- vacant arsenic site near the boundary between the Al₂O₃ overlayer and gallium-terminated GaAs(001), 4.7 Å into the GaAs from interface 1, the upper cation-terminated (001) face of GaAs against Al2O3, at a site bonded to 4 Ga: r²SCAN (remark: one site in one model; one charge is only metastable; the same calculation in HSE06 missed its lab check) E(+2/+1) − E_V, with E_V of GaAs -0.46 eV